Simulation summary

Crystal  Symmetry  System  Method  Energy of substitution [eV]
Ba5In2Sn  Fmmm, No. 69  Ga-for-Sn substitution (Ga_Sn), 1 out of 4  PBEsol  1.20
ScTe  P63/mmc  B substituting for Te (site 2 of 2), 1 in 16  PET-OMAD-S (machine-learned potential)  2.31
GdNiZn  P31m, No. 157  Al-for-Ni substitution (Al_Ni) (9-fold site), 1 out of 9  PET-OMat-S (machine-learned potential)  0.60
Ru6Al5P  C2/m, No. 12  Zn-for-Al substitution (Zn_Al) (site 2 of 3), 1 out of 10  PBEsol  1.63
GaAl3N2P2  P3m1  Zn substituting for Ga, 1 in 4  r2SCAN  0.27
Co2FeSi  Fm-3m  As substituting for Fe, 1 in 8  PBEsol  1.29
CuHgF5  C2/m, No. 12  Al-for-Hg substitution (Al_Hg), 1 out of 4  r2SCAN  -8.73
Ir2RhGa4  I4/mmm, No. 139  Ag-for-Rh substitution (Ag_Rh), 1 out of 4  r2SCAN  2.04